Simulation summary

amorphous phase of In-Ga-Zn-O with 1:1:4 cation stoichiometry, Zn atom (bonded to 4 O at 1.90 to 2.06 Å) (the higher in coupling of 2 such), defect-free, quenched sample 2 by r2SCAN with semicore states (remark: such values missed their lab check; a learned potential made the glass) → quadrupole coupling C_Q of ⁶⁷Zn 19.9 MHz
a-In-Zn-O (cation ratio In:Zn = 1:5), Zn atom (bonded to 4 O; 3.92 Å from the defect) at an O vacancy holding one H (charge +1; as H on metal; the missing O was bonded to 4 Zn; nearest metals Zn at 2.0 Å, Zn at 2.1 Å, Zn at 2.2 Å, Zn at 2.6 Å and Zn at 3.6 Å) by DFT (r2SCAN) (remark: such values missed their lab check; a learned potential made the glass; includes a lasting rearrangement of the glass) → quadrupole coupling C_Q of ⁶⁷Zn -20.1 MHz, field-gradient asymmetry η 0.50
a-Ga-Zn-O (cation ratio Ga:Zn = 1:5), Zn atom (bonded to 4 O; 3.41 Å from the defect) at interstitial H (charge -1; as a hydroxyl; nearest metals Zn at 2.4 Å, Zn at 2.4 Å, Zn at 2.6 Å, Zn at 2.6 Å and Zn at 3.3 Å) by LAK on r2SCAN geometries (remark: such values missed their lab check; a learned potential made the glass; it may ionize in a larger cell; metals trap two of the electrons, and in HSE06 such forms are almost never as stable as charge +1; includes a lasting rearrangement of the glass) → quadrupole coupling C_Q of ⁶⁷Zn 30.3 MHz
amorphous phase of In-Ga-Zn-O with 2:1:2 cation stoichiometry, Zn atom (bonded to 4 O; 2.59 Å from the defect) at interstitial H (charge -1; as a hydroxyl; nearest metals Zn at 2.6 Å, In at 2.7 Å, In at 2.7 Å, Zn at 2.9 Å and In at 2.9 Å) by DFT (r2SCAN) (remark: such values missed their lab check; a learned potential made the glass; it may ionize in a larger cell; metals trap two of the electrons, and in HSE06 such forms are almost never as stable as charge +1) → quadrupole coupling C_Q of ⁶⁷Zn 31.3 MHz, field-gradient asymmetry η 0.10
amorphous phase of In-Ga-Zn-O with 1:3:6 cation stoichiometry, Zn atom (bonded to 4 O; 3.89 Å from the defect) at an O vacancy holding two H (charge +2; as one H on metal and a hydroxyl; the missing O was bonded to 1 Ga and 3 Zn; nearest metals Ga at 1.7 Å, Zn at 2.0 Å, Zn at 2.1 Å, Zn at 2.4 Å and Ga at 3.3 Å) by LAK on r2SCAN geometries (remark: such values missed their lab check; a learned potential made the glass; includes a lasting rearrangement of the glass; the sign means little, as η is near 1) → quadrupole coupling C_Q of ⁶⁷Zn -19.7 MHz
amorphous In-Ga-Zn oxide (In:Ga:Zn = 1:3:2), Zn atom (bonded to 6 O at 2.02 to 2.33 Å), defect-free, quenched sample 2 by LAK on r2SCAN geometries (remark: such values missed their lab check; a learned potential made the glass) → quadrupole coupling C_Q of ⁶⁷Zn 11.4 MHz
a-Ga-Zn-O (cation ratio Ga:Zn = 1:1), Zn atom (bonded to 4 O; 3.67 Å from the defect) at an O vacancy holding one H (charge -1; as H on metal; the missing O was bonded to 1 Ga and 3 Zn; nearest metals Ga at 1.5 Å, Zn at 1.7 Å, Zn at 1.8 Å, Zn at 2.0 Å and Ga at 3.3 Å) by DFT (r2SCAN) (remark: such values missed their lab check; a learned potential made the glass; metals trap two of the electrons, and in HSE06 such forms are almost never as stable as charge +1; the sign means little, as η is near 1) → quadrupole coupling C_Q of ⁶⁷Zn -20.7 MHz, field-gradient asymmetry η 0.95
amorphous phase of In-Ga-Zn-O with 1:2:1 cation stoichiometry, Zn atom (neighbours O at 1.88, 1.99, 2.05 and 2.10 Å; nearest metal Ga at 2.92 Å; 3.76 Å from the defect) at interstitial H (charge +1; as a hydroxyl; nearest metals Ga at 2.4 Å, Ga at 2.4 Å, Ga at 2.7 Å, Ga at 2.8 Å and Ga at 3.2 Å) by DFT (r2SCAN) (remark: such values missed their lab check; a learned potential made the glass; includes a lasting rearrangement of the glass) → quadrupole coupling C_Q of ⁶⁷Zn -22.6 MHz, field-gradient asymmetry η 0.82
non-crystalline InGaZnO₄ formed by cooling at 270 kelvin per picosecond, Zn atom (bonded to 4 O; 2.78 Å from the defect) at an O vacancy (charge +2; the missing O was bonded to 2 In and 1 Zn; nearest metals Zn at 2.0 Å, In at 2.5 Å, In at 2.6 Å, Zn at 2.8 Å and Zn at 3.0 Å) by HSE06 on r2SCAN geometries (remark: such values missed their lab check; a learned potential made the glass; includes a lasting rearrangement of the glass) → quadrupole coupling C_Q of ⁶⁷Zn 26.3 MHz
a-In-Zn-O (cation ratio In:Zn = 1:3), Zn atom (bonded to 4 O at 2.01 to 2.18 Å), defect-free, quenched sample 3 by DFT (r2SCAN) (remark: such values missed their lab check; a learned potential made the glass) → quadrupole coupling C_Q of ⁶⁷Zn 49.0 MHz, field-gradient asymmetry η 0.22
amorphous In-Ga-Zn oxide (In:Ga:Zn = 1:1:2), Zn atom (bonded to 4 O at 1.93 to 2.04 Å) (the higher in coupling of 2 such), defect-free, quenched sample 4 by DFT (r2SCAN) (remark: such values missed their lab check; a learned potential made the glass) → quadrupole coupling C_Q of ⁶⁷Zn 14.3 MHz, field-gradient asymmetry η 0.87
a-Ga-Zn-O (cation ratio Ga:Zn = 1:2), Zn atom (bonded to 3 O; to 4 O without the defect; 2.89 Å from the defect) at interstitial H (charge -1; as H on metal; nearest metals Ga at 1.5 Å, Zn at 2.2 Å, Zn at 2.3 Å, Zn at 2.9 Å and Zn at 3.4 Å) by LAK on r2SCAN geometries (remark: such values missed their lab check; a learned potential made the glass; usually not the lowest form at this charge) → quadrupole coupling C_Q of ⁶⁷Zn 46.3 MHz
amorphous In-Ga-Zn oxide (In:Ga:Zn = 3:1:2), Zn atom (bonded to 4 O at 1.91 to 2.12 Å), defect-free, quenched sample 7 by LAK on r2SCAN geometries (remark: such values missed their lab check; a learned potential made the glass) → quadrupole coupling C_Q of ⁶⁷Zn 28.5 MHz
a-Ga-Zn-O (cation ratio Ga:Zn = 2:1), Zn atom (bonded to 5 O; 2.41 Å from the defect) at interstitial H (charge -1; as a hydroxyl; nearest metals Zn at 2.4 Å, Zn at 2.5 Å, Zn at 2.6 Å, Zn at 2.8 Å and Ga at 2.8 Å) by LAK on r2SCAN geometries (remark: such values missed their lab check; a learned potential made the glass; metals trap two of the electrons, and in HSE06 such forms are almost never as stable as charge +1; includes a lasting rearrangement of the glass) → quadrupole coupling C_Q of ⁶⁷Zn 19.0 MHz
amorphous phase of In-Ga-Zn-O with 5:1:6 cation stoichiometry, Zn atom (bonded to 4 O and 1 H; to 4 O without the defect; 1.71 Å from the defect) at interstitial H (charge -1; as H on metal; nearest metals Zn at 1.6 Å, Zn at 1.7 Å, In at 2.7 Å, In at 3.4 Å and Ga at 3.6 Å) by LAK on r2SCAN geometries (remark: such values missed their lab check; a learned potential made the glass; usually not the lowest form at this charge; includes a lasting rearrangement of the glass) → quadrupole coupling C_Q of ⁶⁷Zn 15.7 MHz
a-In-Zn-O (cation ratio In:Zn = 1:2), Zn atom (bonded to 4 O; 3.47 Å from the defect) at an O vacancy (charge 0; the missing O was bonded to 1 In and 3 Zn; nearest metals In at 1.3 Å, Zn at 1.7 Å, Zn at 2.4 Å, Zn at 2.6 Å and Zn at 3.5 Å) by DFT (r2SCAN) (remark: such values missed their lab check; a learned potential made the glass; the sign means little, as η is near 1) → quadrupole coupling C_Q of ⁶⁷Zn 23.7 MHz, field-gradient asymmetry η 0.94
amorphous phase of In-Ga-Zn-O with 2:1:1 cation stoichiometry, Zn atom (bonded to 3 O; 3.62 Å from the defect) at an O vacancy holding one H (charge +1; as H on metal; the missing O was bonded to 3 In and 1 Zn; nearest metals Zn at 1.9 Å, In at 2.1 Å, In at 2.5 Å, In at 2.6 Å and Zn at 3.5 Å) by DFT (r2SCAN) (remark: such values missed their lab check; a learned potential made the glass) → quadrupole coupling C_Q of ⁶⁷Zn 57.1 MHz, field-gradient asymmetry η 0.38
amorphous In-Ga-Zn oxide (In:Ga:Zn = 2:1:3), Zn atom (bonded to 3 O; to 4 O without the defect; 2.41 Å from the defect) at an O vacancy holding one H (charge +1; as H on metal; the missing O was bonded to 1 In, 1 Ga and 2 Zn; nearest metals Ga at 1.8 Å, Zn at 2.0 Å, Zn at 2.4 Å, In at 2.6 Å and Zn at 3.5 Å) by LAK on r2SCAN geometries (remark: such values missed their lab check; a learned potential made the glass) → quadrupole coupling C_Q of ⁶⁷Zn 53.6 MHz
a-In-Zn-O (cation ratio In:Zn = 1:1), Zn atom (bonded to 4 O at 1.97 to 2.02 Å), defect-free, quenched sample 4 by DFT (r2SCAN) (remark: such values missed their lab check; a learned potential made the glass) → quadrupole coupling C_Q of ⁶⁷Zn 32.0 MHz, field-gradient asymmetry η 0.21
amorphous In-Ga-Zn oxide (In:Ga:Zn = 4:2:3), Zn atom (bonded to 4 O; 2.71 Å from the defect) at an O vacancy holding one H (charge +1; as H on metal; the missing O was bonded to 2 In and 2 Ga; nearest metals Ga at 1.8 Å, Ga at 2.1 Å, In at 2.5 Å, In at 2.5 Å and Zn at 3.2 Å) by DFT (r2SCAN) (remark: such values missed their lab check; a learned potential made the glass; the sign means little, as η is near 1) → quadrupole coupling C_Q of ⁶⁷Zn 21.8 MHz, field-gradient asymmetry η 0.98